DFT results

Formula & System & Theory & Remark & Result \\
\hline
Mn-decorated Σ7(321)/[-111] STGB in fcc-Ir & replacing Ir, 3.62 solute atoms per nm² & r²SCAN + Landauer transport & this method missed its lab check on pure metals' clean boundaries; what a magnetic solute adds depends strongly on the functional; may not be converged & solute-induced increase in specific grain boundary resistance 0.158 fΩ m²; RA 0.913 fΩ m²; mean electron reflectance 64.7 %; specific Landauer conductance (per unit area) 0.7078 ×10¹⁵ S/m² \\
B at the Σ3 (111)[1-10] symmetric tilt grain boundary (coherent twin) in fcc Cu & interstitial, 3.01 solute atoms per nm² & r²SCAN + Landauer transport & this method missed its lab check on pure metals' clean boundaries; the solute hardly binds there; the solute's site lies off the boundary plane; may not be converged & solute-induced increase in specific grain boundary resistance 0.191 fΩ m²; RA 0.216 fΩ m²; mean electron reflectance 19.4 %; specific Landauer conductance (per unit area) 0.8988 ×10¹⁵ S/m² \\
F at the Σ7 (21-30)[0001] symmetric tilt grain boundary in hcp Ru & replacing Ru, 1.64 solute atoms per nm² & r²SCAN + Landauer transport & this method missed its lab check on pure metals' clean boundaries & solute-induced increase in specific grain boundary resistance 0.079 fΩ m²; RA 0.655 fΩ m²; mean electron reflectance 49.0 %; specific Landauer conductance (per unit area) 0.7482 ×10¹⁵ S/m² \\
interstitial C at the asymmetric 48.9° Σ51 (1 -4 0)/(-10 -2 7) grain boundary in bcc Mo & site at rank 3 of 123 in descending stability according to a machine-learned interatomic potential, solute atoms per area 0.81 nm⁻² & LAK + Landauer transport & the same calculation in r2SCAN missed its lab check on pure metals' clean boundaries & solute-induced increase in specific grain boundary resistance 0.042 fΩ m²; RA 1.11 fΩ m²; mean electron reflection probability for incidence from the (1 -4 0) grain 57.4 %; mean electron reflection probability for incidence from the (-10 -2 7) grain 55.4 %; specific Landauer conductance (per unit area) 0.5091 ×10¹⁵ S/m² \\
O occupying an interstitial site at the CsCl-type NiAl Σ5 (210)/[001] symmetric tilt grain boundary & 2.73 solute atoms/nm² & LAK + Landauer transport & the same calculation in r2SCAN missed its lab check on pure metals' clean boundaries; may not be converged & solute-induced increase in specific grain boundary resistance 0.153 fΩ m²; RA 1.00 fΩ m²; mean electron reflectance 50.4 %; specific Landauer conductance (per unit area) 0.5024 ×10¹⁵ S/m² \\
high-Σ asymmetric grain boundary in fcc Rh (Σ75, 52.2°, planes (3 -4 0)/(2 -11 10)) with interstitial O & site at rank 84 of 164 in descending stability according to a machine-learned interatomic potential, solute atoms per area 0.92 nm⁻² & PBEsol + Landauer transport & the same calculation in r2SCAN missed its lab check on pure metals' clean boundaries & solute-induced increase in specific grain boundary resistance 0.035 fΩ m²; RA 0.459 fΩ m²; mean electron reflection probability for incidence from the (3 -4 0) grain 51.8 %; mean electron reflection probability for incidence from the (2 -11 10) grain 51.2 %; specific Landauer conductance (per unit area) 1.122 ×10¹⁵ S/m² \\
interstitial H at the Σ3 (112)[1-10] symmetric tilt grain boundary in CsCl-type RuAl & 1.15 solute atoms/nm² & LAK + Landauer transport & the same calculation in r2SCAN missed its lab check on pure metals' clean boundaries & solute-induced increase in specific grain boundary resistance -0.025 fΩ m²; RA 0.673 fΩ m²; mean electron reflectance 47.8 %; specific Landauer conductance (per unit area) 0.7109 ×10¹⁵ S/m² \\